compound  space group  theory  remark  mixing energy relative to MgSiAs₂ and CdSiAs₂ in the I4̄2d structure [meV/atom]
MgCdSi₂As₄  I4̄, no. 82  DFT-PBE  doubtful: it includes the strain energy of another functional's geometry  -1.756